Calculated properties

layered LiRhO2, +0.8% uniaxial strain along [11-20] / DFT (PBEsol) / polycrystalline longitudinal sound velocity: 5.596 km s⁻¹ / shear sound speed (polycrystalline): 2.843 km s⁻¹ / Debye temperature from elastic constants: 450.1 K
half-Heusler MgNiSb / DFT-LDA / near-Fermi-level density of states (DOS, window half-width ≈ 0.2 eV): 0.454 states/eV per atom / Fermi-surface average of vF: 7.050 10⁵ m/s